Calculations on thermal Rh ALD on Rh(100) using Rh(EtCp)(chd) and N₂H₄ (doses: 10 Pa for 2 s then 100 Pa for 10 s, with 5 s purges, chd: 1,3-cyclohexadiene) with a mean-field microkinetic model on optB88-vdW//rev-vdW-DF2 (worse than guessing on published processes) (remark: this model missed its lab check; the model has no sink for the precursor's carbon, so any that stays limits growth; self-limited growth, with solid C favoured) yield a net Rh deposition per ALD cycle at 400 °C of 0.16 atoms/nm².